According to PBEsol on HSE06 geometries, a V_O-C_Si pair in α-quartz SiO2 (P3_221) (charge +1, spin 1/2, about C1 symmetry, nucleus: Si with 3 O at 1.62 Å, with the most spin) (remark: this charge is never the stable one) has an atomic spin population (Voronoi partitioning) of 0.670 electrons.
According to DD-r2SCAN, Se_O in InGaZnO4 (P2/m) (cation-ordered cell, O site with 2 Ga + 2 Zn neighbours and average bond length 2.03 Å, M = 0 μB at charge +2, M = 1 μB at charge +1) (remark: one charge is never the lowest (negative U); one vibration describes it poorly; such barriers missed their lab check, and real ones can be far lower) has a classical hole capture barrier at charge +1 from the configuration coordinate diagram of 0.01 eV.